Computed values

* Ga<sub>2</sub>O<sub>3</sub> model cluster GaCl<sub>2</sub>(H<sub>2</sub>O)-OGa(OH)<sub>2</sub>(H<sub>2</sub>O) at the second transition state of its gallium–oxygen bond scission by HCl in aqueous medium, 3 further explicit waters, etchant at 1 mol/L, its parts already together, a path on which the metal first binds the new group; at this point: Ga-O breaks: ωB97M-V/SMD//B3LYP-D4 Wiberg bond index of the Ga–O bond to the leaving group 0.11, IAO atomic charge at the Ga centre 0.90 e, IAO charge on the leaving O -0.88 e
* the second transition state in the aqueous cleavage of the Ga-O bond of GaCl2(H2O)-OGa(OH)2(H2O) (a cluster model of Ga2O3) by H3PO4, 3 further explicit waters, etchant at 1 mol/L, a path on which the metal first binds the new group; at this point: Ga-O breaks: ωB97M-V/SMD//B3LYP-D4 Wiberg bond index of the Ga–O bond to the leaving group 0.16, IAO atomic charge at the Ga centre 1.06 e, IAO charge on the leaving O -0.85 e